Crystal & Space group & System & Functional & Remark & Ionisation potential from a semi-local functional [eV] & EA (semi-local DFT) [eV] \\
\hline
ZrBaN₂(001) surface & P4/nmm, #129 & - & r²SCAN+rVV10 & - & 2.29 & 0.86 \\
Cs2BeI4 & P21/m & (10-1) surface, atoms: as cut & r²SCAN+rVV10 & - & 5.18 & 0.65 \\
Ruddlesden-Popper Al₂La₂SrO₇(001) surface & - & - & r2SCAN & - & 4.23 & 0.92 \\
Al3BC3 & P63/mmc & (10-10) surface, against: water & r²SCAN+rVV10 & the crystal distorts in a learned potential & 4.85 & 2.72 \\
Mo₂W₃Mg₄N₁₀H₂(0001) surface & P6₃/mmc, #194 & - & r²SCAN+rVV10 & - & 1.42 & 0.83 \\
ordered Ba₀.₅Sr₀.₅AlSiN₃(010) surface & Pmc2₁, #26 & - & r2SCAN & - & 2.90 & -0.19 \\
Mg2ScAlO5 & Cmcm & (130) surface & r2SCAN & - & 5.76 & 1.34 \\
Cd₆OHS₅Cl(001) surface & P2₁/m, #11 & - & r²SCAN+rVV10 & - & 7.18 & 5.51 \\
Mg₁₁Al₂O₂(NH)₂(CN₂)₉Cl₂(0001) surface & P3̄m1, #164 & - & r²SCAN+rVV10 & the crystal distorts in a learned potential & 1.32 & 0.88 \\
Mn₂K₃H₂F₅(001) surface & Immm, #71 & against: CdTe & r²SCAN+rVV10 & - & 2.70 & -0.32 \\
BaLiTeI(0001) surface & P3̄m1, #164 & against: InP & r²SCAN+rVV10 & - & 6.41 & 3.46 \\
ordered Na₂Ba₀.₅Sr₀.₅O₂(0001) surface & P3̄m1, #164 & - & r2SCAN & - & 2.88 & -0.54 \\